Simulation summary

With rev-vdW-DF2, we obtain for solid In2(C12H26N2O2)2(Me)2 (C12H26N2O2 has SMILES CN(C)CCN(CC(C)(C)[O-])CC(C)(C)[O-]) (molecular crystal, sp. gr. P21/c, Z(primitive) = 2, assumed isotypic with the Al analogue) an average In–O bond length of 2.151 Å, an average In–C bond length of 2.162 Å, an average In–N bond length of 2.477 Å, an intermolecular d_min(N···H) of 2.61 Å, a minimum intermolecular H–H distance of 2.21 Å and an intermolecular d_min(C···H) of 2.81 Å.
Calculations on amorphous In-La oxide (In:La = 5:1) with r2SCAN meta-GGA (remark: a learned potential made the glass; not checked against measurements) yield an average In-O bond length of 2.185 Å, an average La-O bond length of 2.573 Å, an average CN of In of 5.54, an average CN of La of 7.52 and an average CN of O of 3.91.